Simulation summary

a single Bi adatom on bare AlN(10-10) by transition-state theory on rev-vdW-DF2 with r2SCAN+rVV10's prefactor (remark: the same calculation in r2SCAN+rVV10 missed its lab check on barriers; assumes that the spin changes freely along the path) -> jump rate per path along the easiest diffusion direction at 25 °C 9400 s⁻¹, jump rate per path along the easiest diffusion direction at 100 °C 420000 s⁻¹, jump rate per path along the easiest diffusion direction at 250 °C 3.2e+07 s⁻¹, jump rate per path along the easiest diffusion direction at 400 °C 3.6e+08 s⁻¹
individual aluminum adatom on the surface of monolayer 1T-PtSe2 by transition-state theory on rev-vdW-DF2 with r2SCAN+rVV10's prefactor (remark: the same calculation in r2SCAN+rVV10 missed its lab check on barriers) -> jump rate per path along the easiest diffusion direction at 25 °C 5.7e+07 s⁻¹, jump rate per path along the easiest diffusion direction at 100 °C 5.7e+08 s⁻¹, jump rate per path along the easiest diffusion direction at 250 °C 8e+09 s⁻¹, jump rate per path along the easiest diffusion direction at 400 °C 3.5e+10 s⁻¹
isolated W_ad on Al(111) (biaxial tension, ε = 1.5%) by transition-state theory on PBEsol (remark: not checked against measurements; the prefactor is assumed, and may be tenfold off) -> jump rate per path along the easiest diffusion direction at 25 °C 4000 s⁻¹, jump rate per path along the easiest diffusion direction at 100 °C 350000 s⁻¹, jump rate per path along the easiest diffusion direction at 250 °C 6.3e+07 s⁻¹, jump rate per path along the easiest diffusion direction at 400 °C 1.2e+09 s⁻¹
phosphorus adatom on magnesium (0001) by transition-state theory on r2SCAN+rVV10 (remark: this method missed its lab check on barriers) -> jump rate per path along the easiest diffusion direction at 25 °C 1.3e+09 s⁻¹, jump rate per path along the easiest diffusion direction at 100 °C 7.1e+09 s⁻¹, jump rate per path along the easiest diffusion direction at 250 °C 4.8e+10 s⁻¹, jump rate per path along the easiest diffusion direction at 400 °C 1.4e+11 s⁻¹
a single Co adatom on Cu(100) under 3% of biaxial compression by transition-state theory on RPBE with r2SCAN+rVV10's prefactor (remark: not checked against measurements) -> jump rate per path along the easiest diffusion direction at 25 °C 8300 s⁻¹, jump rate per path along the easiest diffusion direction at 100 °C 450000 s⁻¹, jump rate per path along the easiest diffusion direction at 250 °C 4.3e+07 s⁻¹, jump rate per path along the easiest diffusion direction at 400 °C 5.3e+08 s⁻¹
a single Mo adatom on two layers of pseudomorphic Co on Rh(111) by transition-state theory on PBEsol (remark: not checked against measurements; a lower route may have been missed; it's partly embedded in the top layer; functionals disagree on its spin; the added element's arrangement is assumed) -> jump rate per path along the easiest diffusion direction at 25 °C 19 s⁻¹, jump rate per path along the easiest diffusion direction at 100 °C 3500 s⁻¹, jump rate per path along the easiest diffusion direction at 250 °C 1.4e+06 s⁻¹, jump rate per path along the easiest diffusion direction at 400 °C 3.8e+07 s⁻¹
osmium adatom on ruthenium (10-10) by transition-state theory on RPBE with PBEsol's prefactor (remark: the same calculation in r2SCAN+rVV10 missed its lab check on barriers; functionals disagree on its spin; the slab's magnetism may be an artefact) -> jump rate per path along the easiest diffusion direction at 25 °C 850 s⁻¹, jump rate per path along the easiest diffusion direction at 100 °C 70000 s⁻¹, jump rate per path along the easiest diffusion direction at 250 °C 1.1e+07 s⁻¹, jump rate per path along the easiest diffusion direction at 400 °C 1.7e+08 s⁻¹
adsorbed Ir monomer on compressively strained Pt(111) (1.5%, biaxial) by transition-state theory on r2SCAN+rVV10 (remark: not checked against measurements) -> jump rate per path along the easiest diffusion direction at 25 °C 1.3e+08 s⁻¹, jump rate per path along the easiest diffusion direction at 100 °C 9.3e+08 s⁻¹, jump rate per path along the easiest diffusion direction at 250 °C 8.5e+09 s⁻¹, jump rate per path along the easiest diffusion direction at 400 °C 2.9e+10 s⁻¹
isolated In adatom on F-terminated TiN(111) (a full F monolayer in place of the next N layer) by transition-state theory on r2SCAN+rVV10 (remark: this method missed its lab check on barriers; an idealized termination) -> jump rate per path along the easiest diffusion direction at 25 °C 5.7e+10 s⁻¹
single Ag adatom on monolayer h-BN under 1.5% of biaxial tension by transition-state theory on r2SCAN+rVV10 (remark: this method missed its lab check on barriers; the prefactor is assumed, and may be tenfold off; only a scale, as the barrier is under 3 kT) -> jump rate per path along the easiest diffusion direction at 25 °C 5.3e+12 s⁻¹, jump rate per path along the easiest diffusion direction at 100 °C 6.9e+12 s⁻¹, jump rate per path along the easiest diffusion direction at 250 °C 1e+13 s⁻¹, jump rate per path along the easiest diffusion direction at 400 °C 1.3e+13 s⁻¹
oxygen adatom on zinc (0001) by transition-state theory on RPBE with r2SCAN+rVV10's prefactor (remark: the same calculation in r2SCAN+rVV10 missed its lab check on barriers) -> jump rate per path along the easiest diffusion direction at 25 °C 390 s⁻¹, jump rate per path along the easiest diffusion direction at 100 °C 49000 s⁻¹, jump rate per path along the easiest diffusion direction at 250 °C 1.2e+07 s⁻¹, jump rate per path along the easiest diffusion direction at 400 °C 2.6e+08 s⁻¹
individual hydrogen adatom on the surface of monolayer 1T-ZrS2 by transition-state theory on r2SCAN+rVV10 (remark: this method missed its lab check on barriers; may depend on the cell and k-mesh) -> jump rate per path along the easiest diffusion direction at 25 °C 11000 s⁻¹, jump rate per path along the easiest diffusion direction at 100 °C 650000 s⁻¹, jump rate per path along the easiest diffusion direction at 250 °C 7.2e+07 s⁻¹, jump rate per path along the easiest diffusion direction at 400 °C 1e+09 s⁻¹
single Co adatom on the Mo(110) surface whose outermost layer is one-quarter Pd by transition-state theory on r2SCAN+rVV10 (remark: not checked against measurements; functionals disagree on its spin; the added element's arrangement is assumed) -> jump rate per path along the easiest diffusion direction at 25 °C 270 s⁻¹, jump rate per path along the easiest diffusion direction at 100 °C 28000 s⁻¹, jump rate per path along the easiest diffusion direction at 250 °C 5.6e+06 s⁻¹, jump rate per path along the easiest diffusion direction at 400 °C 1.1e+08 s⁻¹
a single Si adatom on bare ZrN(100) by transition-state theory on RPBE with r2SCAN+rVV10's prefactor (remark: the same calculation in r2SCAN+rVV10 missed its lab check on barriers; the program warned about an electronic state) -> jump rate per path along the easiest diffusion direction at 25 °C 1.5e-18 s⁻¹, jump rate per path along the easiest diffusion direction at 100 °C 2.3e-12 s⁻¹, jump rate per path along the easiest diffusion direction at 250 °C 2.4e-05 s⁻¹, jump rate per path along the easiest diffusion direction at 400 °C 0.20 s⁻¹
single Co adatom on a coherently strained Nb bilayer on a substrate of Ta(110) by transition-state theory on RPBE with r2SCAN+rVV10's prefactor (remark: not checked against measurements; functionals disagree on its spin; the added element's arrangement is assumed) -> jump rate per path along the easiest diffusion direction at 25 °C 750000 s⁻¹, jump rate per path along the easiest diffusion direction at 100 °C 1.4e+07 s⁻¹, jump rate per path along the easiest diffusion direction at 250 °C 4.1e+08 s⁻¹, jump rate per path along the easiest diffusion direction at 400 °C 2.7e+09 s⁻¹
single Pt adatom on monolayer WS2 under 1.5% of biaxial tension by transition-state theory on r2SCAN+rVV10 (remark: this method missed its lab check on barriers) -> jump rate per path along the easiest diffusion direction at 25 °C 78 s⁻¹, jump rate per path along the easiest diffusion direction at 100 °C 12000 s⁻¹, jump rate per path along the easiest diffusion direction at 250 °C 3.7e+06 s⁻¹, jump rate per path along the easiest diffusion direction at 400 °C 8.8e+07 s⁻¹
isolated Co adatom on a pseudomorphic Cu monolayer on Ir(111) by transition-state theory on RPBE with r2SCAN+rVV10's prefactor (remark: not checked against measurements; the search for paths was incomplete; the added element's arrangement is assumed; only a scale, as the barrier is under 3 kT) -> jump rate per path along the easiest diffusion direction at 100 °C 1.8e+11 s⁻¹, jump rate per path along the easiest diffusion direction at 250 °C 3.8e+11 s⁻¹, jump rate per path along the easiest diffusion direction at 400 °C 5.9e+11 s⁻¹
lone silver adatom on the bare (-111) facet of monoclinic-phase HfO2 by transition-state theory on HSE06//r2SCAN+rVV10 with r2SCAN+rVV10's prefactor (remark: the same calculation in r2SCAN+rVV10 missed its lab check on barriers) -> jump rate per path along the easiest diffusion direction at 25 °C 2.2e+09 s⁻¹, jump rate per path along the easiest diffusion direction at 100 °C 9e+09 s⁻¹, jump rate per path along the easiest diffusion direction at 250 °C 4.4e+10 s⁻¹, jump rate per path along the easiest diffusion direction at 400 °C 1.1e+11 s⁻¹
a single Ag adatom on Re(0001) by transition-state theory on RPBE with r2SCAN+rVV10's prefactor (remark: the same calculation in r2SCAN+rVV10 missed its lab check on barriers) -> jump rate per path along the easiest diffusion direction at 25 °C 4.1e+10 s⁻¹
single Ir adatom on one-layer MoTe2 by transition-state theory on PBEsol (remark: the same calculation in r2SCAN+rVV10 missed its lab check on barriers; the prefactor is assumed, and may be tenfold off) -> jump rate per path along the easiest diffusion direction at 25 °C 1.4e-07 s⁻¹, jump rate per path along the easiest diffusion direction at 100 °C 0.0015 s⁻¹, jump rate per path along the easiest diffusion direction at 250 °C 68 s⁻¹, jump rate per path along the easiest diffusion direction at 400 °C 28000 s⁻¹
niobium adatom on tungsten (110) by transition-state theory on PBEsol with r2SCAN+rVV10's prefactor (remark: the same calculation in r2SCAN+rVV10 missed its lab check on barriers) -> jump rate per path along the easiest diffusion direction at 25 °C 21 s⁻¹, jump rate per path along the easiest diffusion direction at 100 °C 3200 s⁻¹, jump rate per path along the easiest diffusion direction at 250 °C 1e+06 s⁻¹, jump rate per path along the easiest diffusion direction at 400 °C 2.5e+07 s⁻¹
a single Sb adatom on bare NiSi(010), in the setting Pnma, whose b is the shortest axis by transition-state theory on rev-vdW-DF2 with r2SCAN+rVV10's prefactor (remark: the same calculation in r2SCAN+rVV10 missed its lab check on barriers; probably depends on the cell's size; the thin slab distorts; the surface is metastable, as it has a lower form) -> jump rate per path along the easiest diffusion direction at 25 °C 34000 s⁻¹, jump rate per path along the easiest diffusion direction at 100 °C 1.3e+06 s⁻¹, jump rate per path along the easiest diffusion direction at 250 °C 8.1e+07 s⁻¹, jump rate per path along the easiest diffusion direction at 400 °C 8e+08 s⁻¹
zirconium adatom on palladium (111) by transition-state theory on PBEsol (remark: the same calculation in r2SCAN+rVV10 missed its lab check on barriers; only a scale, as the barrier is under 3 kT) -> jump rate per path along the easiest diffusion direction at 400 °C 2.6e+11 s⁻¹
rhenium adatom on silver (111) by transition-state theory on PBEsol with r2SCAN+rVV10's prefactor (remark: the same calculation in r2SCAN+rVV10 missed its lab check on barriers; only a scale, as the barrier is under 3 kT) -> jump rate per path along the easiest diffusion direction at 25 °C 1.7e+11 s⁻¹, jump rate per path along the easiest diffusion direction at 100 °C 2.4e+11 s⁻¹, jump rate per path along the easiest diffusion direction at 250 °C 3.7e+11 s⁻¹, jump rate per path along the easiest diffusion direction at 400 °C 4.7e+11 s⁻¹
single As atom adsorbed on clean GaAs(110) by transition-state theory on r2SCAN+rVV10 (remark: this method missed its lab check on barriers; the search for paths was incomplete; a lower route may have been missed) -> jump rate per path along the easiest diffusion direction at 25 °C 1e-05 s⁻¹, jump rate per path along the easiest diffusion direction at 100 °C 0.037 s⁻¹, jump rate per path along the easiest diffusion direction at 250 °C 420 s⁻¹, jump rate per path along the easiest diffusion direction at 400 °C 75000 s⁻¹
single F adatom on bare CoSi2(111), ending in a Si-Co-Si trilayer by transition-state theory on rev-vdW-DF2 with r2SCAN+rVV10's prefactor (remark: the same calculation in r2SCAN+rVV10 missed its lab check on barriers) -> jump rate per path along the easiest diffusion direction at 25 °C 1.4e-06 s⁻¹, jump rate per path along the easiest diffusion direction at 100 °C 0.0074 s⁻¹, jump rate per path along the easiest diffusion direction at 250 °C 130 s⁻¹, jump rate per path along the easiest diffusion direction at 400 °C 30000 s⁻¹
cobalt adatom on vanadium (110) by transition-state theory on r2SCAN+rVV10 with PBEsol's prefactor (remark: this method missed its lab check on barriers; functionals disagree on its spin; the slab's magnetism may be an artefact) -> jump rate per path along the easiest diffusion direction at 25 °C 3.7e+08 s⁻¹, jump rate per path along the easiest diffusion direction at 100 °C 2.1e+09 s⁻¹, jump rate per path along the easiest diffusion direction at 250 °C 1.6e+10 s⁻¹, jump rate per path along the easiest diffusion direction at 400 °C 4.8e+10 s⁻¹
Os/α-Al2O3(0001) (single adatom, clean surface) by transition-state theory on rev-vdW-DF2 with r2SCAN+rVV10's prefactor (remark: the same calculation in r2SCAN+rVV10 missed its lab check on barriers) -> jump rate per path along the easiest diffusion direction at 25 °C 150000 s⁻¹, jump rate per path along the easiest diffusion direction at 100 °C 4.4e+06 s⁻¹, jump rate per path along the easiest diffusion direction at 250 °C 2.1e+08 s⁻¹, jump rate per path along the easiest diffusion direction at 400 °C 1.7e+09 s⁻¹